Computed values

At the DFT (PBEsol) level, a (110)-oriented surface of HgTl₂Br₄ (space group C2/m) (8.4 Å thick) shows an ionization energy of 6.12 eV. According to HISS+SOC, the (010) surface of MgCdSe2 (space group Cm) (10.6 Å film) has an ionization energy of 6.78 eV. At the rVV10 level, a sheet of GeBi2Se4 (space group R-3m) (2 layers) shows an ionization energy of 5.58 eV. At the DFT (PBEsol) level, a (11-20)-oriented surface of Al₃InN₂P₂ (space group P3m1) (3.5 Å thick) shows an ionization energy of 5.59 eV. According to HSE06 hybrid DFT, the (010) surface of Rb2PdO2 (space group Cmc21) (5.6 Å film) has an ionization energy of 1.84 eV. At the r2SCAN meta-GGA level, a (001)-oriented surface of SrHN (space group Cmcm) (8.1 Å thick) shows an ionization energy of 2.65 eV. According to HSE06 hybrid DFT, a 2D sheet of ZrHfS₂Te₂ has an ionization energy of 5.04 eV. According to DFT (PBEsol), a (110) surface slab of CuScSe₂ (around 11 Å in thickness, indices relative to the ordered structure's axes, outermost Se exchanged for S) has an ionization energy of 5.14 eV.